Calculated properties

Within r²SCAN, In₃Ga₂PSb₄ in Imm2 is found to have an E_form of -0.2 eV atom⁻¹.
Within HSE, Hf₃ZrIn₄N₈ in I4mm (remark: doubtful: it includes the strain energy of another functional's geometry) is found to have an E_form of -0.7 eV atom⁻¹.
Within HSE, Sc₃Mn₂PdGe₃ in Amm2 (remark: not the ground state; doubtful: it includes the strain energy of another functional's geometry) is found to have an E_form of -0.7 eV atom⁻¹.
An atomically thin sheet of Hf₃TiS₂Se₆ in C2/m (1L nanosheet) was studied in DFT-LDA (remark: doubtful: it includes the strain energy of another functional's geometry), where its E_form equals -1.3 eV atom⁻¹.
Within mBEEF, Y3Sc2AlIn2N8 in P2/m is found to have an E_form of -1.2 eV atom⁻¹.
BaPdAg₂Ga₄ in R3̄m was studied in GGA-PBEsol, where its E_form equals -0.3 eV atom⁻¹.
Nb₂Sn in I4/mmm was studied in HSE (remark: doubtful: it includes the strain energy of another functional's geometry), where its E_form equals -0.3 eV atom⁻¹.
Within r²SCAN+rVV10, YMn₃Al₂Ga₂O₁₂ in C2/m (remark: not the ground state) is found to have an E_form of -2.7 eV atom⁻¹.
Sr₂RuCuZn₆ in C2/m was studied in r²SCAN+SOC (remark: doubtful: it includes the strain energy of another functional's geometry), where its E_form equals -0.2 eV atom⁻¹.
NbI5 in P21/c was studied in HSE06+D3(BJ), where its E_form equals -0.8 eV atom⁻¹. Experimentally, NbI5 (phase not stated) has a formation enthalpy of -270 kJ/mol (298 K).
Within GGA-PBEsol, Gd₂CuPtAl₈Ge₄ in C2/m is found to have an E_form of -0.5 eV atom⁻¹.
Within r²SCAN, MgNi₆As₃P in P6̄m2 is found to have an E_form of -0.4 eV atom⁻¹.
Ag₂Cu₇ in I4/mmm was studied in DFT-LDA (remark: doubtful: it includes the strain energy of another functional's geometry), where its E_form equals 0.1 eV atom⁻¹.
Within r²SCAN, MoRuAl₄ in Cmmm is found to have an E_form of -0.4 eV atom⁻¹.
Within r²SCAN+D3(BJ), NiF₅ in C2/c (remark: doubtful: it includes the strain energy of another functional's geometry) is found to have an E_form of -1.2 eV atom⁻¹.
Within PET-OMat-S (machine-learned potential), Zr₄CoPt in P4/mcc is found to have an E_form of -0.5 eV atom⁻¹.
Within r²SCAN, HfMoSn₂Se₈ in C2/m (remark: not the ground state; doubtful: it includes the strain energy of another functional's geometry) is found to have an E_form of -0.7 eV atom⁻¹.
Within DFT-LDA, MoSSe in Pnnm (remark: doubtful: it includes the strain energy of another functional's geometry) is found to have an E_form of -0.9 eV atom⁻¹.
Within SG4, HfTa₄N₄ in I4/m is found to have an E_form of -1.1 eV atom⁻¹.
Within HSE, Ba3V4O13 in C2/c is found to have an E_form of -2.8 eV atom⁻¹.
Y₂ZnIn in P4/mmm was studied in PET-MAD-S 1.6 (machine-learned potential), where its E_form equals -0.5 eV atom⁻¹.
ZrRuSb in F4̄3m was studied in TM (remark: doubtful: it includes the strain energy of another functional's geometry), where its E_form equals -0.6 eV atom⁻¹.
Sn₃ZnO₄ in Pm was studied in DFT-LDA, where its E_form equals -1.5 eV atom⁻¹.
Within rev-vdW-DF2, MgWO4 in C2/c is found to have an E_form of -2.6 eV atom⁻¹. In the lab, MgWO4 (monoclinic, P2/c) shows a formation enthalpy of -1535 kJ/mol (298 K).
Within MACE-MPA-0 (machine-learned potential), Cu4Ga3FeS8 in C2 is found to have an E_form of -0.5 eV atom⁻¹.
Within HSE, MgPbP₂ in I4̄2d is found to have an E_form of -0.2 eV atom⁻¹.
ordered Mg₀.₅Zn₀.₅Se in Pmn2₁ was studied in DFT-LDA (remark: doubtful: it includes the strain energy of another functional's geometry), where its E_form equals -0.9 eV atom⁻¹.
MoSeTe in Pnnm was studied in rVV10, where its E_form equals -0.4 eV atom⁻¹.
Within HSE, Sc₂TiZn₆ in P6/mmm (remark: doubtful: it includes the strain energy of another functional's geometry) is found to have an E_form of -0.3 eV atom⁻¹.
Within GGA-PBEsol, Ta3NbAu8 in Immm is found to have an E_form of -0.1 eV atom⁻¹.
TaNb₂As in I4̄ was studied in BEEF-vdW (remark: doubtful: it includes the strain energy of another functional's geometry), where its E_form equals -0.4 eV atom⁻¹.
BaCu₂Si in Pmmn was studied in r²SCAN, where its E_form equals -0.3 eV atom⁻¹.